Calculations on a Sn$_{\mathrm{Ba}}$ center in SnTiBa$_2$O$_6$ (Fm$\bar{3}$m) (at the defect's most favorable μ limit) with r2SCAN with HSE06 band edges (remark: further charges may be stable) yield a midgap formation energy of 1.25 eV.
With r2SCAN with HSE06 band edges, we obtain for a V$_{\mathrm{W}}$ center in W$_2$InCuO$_8$ (C2/c) (at the defect's most favorable μ limit) (remark: further charges may be stable) a midgap formation energy of 1.90 eV.
Calculations on a La$_{\mathrm{Ba}}$ center in Lu$_4$Ba$_3$O$_9$ (R3) (3a site at x = 0, y = 0, z = 0, growth conditions giving the lowest defect formation energy) with r2SCAN with HSE06 band edges (remark: further charges may be stable) yield a midgap formation energy of -1.16 eV.
Calculations on a Sb$_{\mathrm{Ge}}$ center in lithium orthogermanate (Cmcm) (at the defect's most favorable μ limit) with r2SCAN with HSE06 band edges yield a midgap formation energy of 0.97 eV.
With r2SCAN with HSE06 band edges, we obtain for Al on Zn's site in MgZn2N2 (P-3m1) (in equilibrium with the phases into which the crystal would decompose) a midgap formation energy of 0.15 eV.
Calculations on a Pm$_{\mathrm{Ca}}$ center in V$_4$Bi$_6$CaO$_{20}$ (P$\bar{1}$) (at the defect's most favorable μ limit) with r2SCAN with HSE06 band edges (remark: further charges may be stable) yield a midgap formation energy of -0.48 eV.
With r2SCAN with HSE06 band edges, we obtain for K on Ba's site in Ba2Mg(BO3)2 (R-3m) (in the growth that favours it most) (remark: further charges may be stable) a midgap formation energy of -1.16 eV.
With r2SCAN with HSE06 band edges, we obtain for an Al$_{\mathrm{Ge}}$ center in BaGeTeO$_6$ (P$\bar{6}$c2) (at the defect's most favorable μ limit) (remark: further charges may be stable) a midgap formation energy of 0.48 eV.
With r2SCAN with HSE06 band edges, we obtain for O on N's site in Sm2O2(CN2) (P-3m1) (in the growth that favours it most) a midgap formation energy of 1.95 eV.
Calculations on a Ta$_{\mathrm{Hf}}$ center in HfRbF$_5$ (Cmce) (at the defect's most favorable μ limit) with r2SCAN with HSE06 band edges yield a midgap formation energy of -0.90 eV.
Calculations on a Mn$_{\mathrm{Zr}}$ center in 1T-zirconium diselenide (P$\bar{3}$m1) (at the defect's most favorable μ limit) with r2SCAN+rVV10 with HSE06 band edges yield a midgap formation energy of 0.70 eV.
With r2SCAN with HSE06 band edges, we obtain for a H$_{\mathrm{i}}$ center in ZnBa$_2$N$_2$ (I4/mmm) (at the defect's most favorable μ limit) a midgap formation energy of 0.14 eV.